{"compound": "PdAs2", "space_group": "Pa-3", "method": "r2SCAN meta-GGA", "arithmetic mean of the phonon frequencies [1/cm]": 184, "Debye temperature from the first moment of the phonon density of states [K]": 353, "maximum phonon gap width Δω_max [1/cm]": 9, "vibrational energy at 0 K [meV/atom]": 34.2, "isochoric specific heat capacity (298 K) [J g⁻¹ K⁻¹]": 0.272}
{"compound": "Ca3InN3", "space_group": "Cmcm", "method": "r2SCAN meta-GGA", "average phonon frequency of the Ca atoms [1/cm]": 214, "average phonon frequency of the In atoms [1/cm]": 141, "average phonon frequency of the N atoms [1/cm]": 390}